geminal-silanol-terminated α-quartz SiO2(0001) (9.7 OH nm⁻²), etch step (*O)SiF3 + CF4(g) → *OCF3 + SiF4(g) (CF4 breaking the last Si-O back bond; once the site has reacted with 1 HF), cell area 1.44 nm² by r2SCAN+rVV10 → O–C distance of the newly created bond at the product geometry 1.31 Å